ωB97M-V/SMD//B3LYP-D4 with no outer waters predicts that aqueous-phase [Ti(NH2OH)(H2O)5]3+ (octahedral, doublet, ligand bound by 1 O on N, protonated at amine N; ligand, in any protonation state: hydroxylamine) has a partial charge on Ti from IAO population analysis of 1.46 e, a partial charge of the coordinated NH2OH group in the intrinsic atomic orbital basis of 0.43 e, an average intrinsic atomic orbital (IAO) charge per coordinated water molecule of 0.22 e, a charge of the most positive hydrogen atom in the intrinsic atomic orbital basis of 0.452 e and an unpaired spin population on the Ti atom of 1.00. ωB97M-V/SMD//B3LYP-D4 with no outer waters gives aqueous [Ti(C4H5O6)(OH)2(H2O)2]⁺ (distorted octahedral, singlet, ligand bound by 1 alcohol O and 1 alcohol OH, protonated at carboxyl O ×2 and coordinated alcohol O; ligand, in any protonation state: L-tartrate) a partial charge on Ti from IAO population analysis of 1.49 e, a q(L-tart), IAO of -0.16 e, a mean IAO fragment charge per hydroxido ligand of -0.33 e, an average intrinsic atomic orbital (IAO) charge per coordinated water molecule of 0.16 e and a charge of the most positive hydrogen atom in the intrinsic atomic orbital basis of 0.449 e.